DFT results

GeSe with an amorphous structure, reaction Ge-Se + H2O → Ge-OH + H-Se of one molecule with one Ge-Se bond, at one 2.43 Å bond picked for a low transition state, with the attacked Ge bonded to 2 Se and 2 Ge, and the leaving Se to 2 Ge at an angle of 94° to the bond, with the molecule beside it, before it reacts; r²SCAN+rVV10 (remark: a learned potential made the glass); separation between the Ge under attack and the departing Se: 2.44 angstrom; separation between the Ge under attack and the incoming molecule's O: 3.48 angstrom; separation between the incoming molecule's O and the transferred H: 0.98 angstrom; separation between the departing selenium and the hydrogen being transferred: 3.48 angstrom